formula, space group, functional, remark, ΔEf [eV/atom]
monoclinic Sn4CuAu3, "P2/m, #10", PBE+D3, doubtful: it includes the strain energy of another functional's geometry, -0.11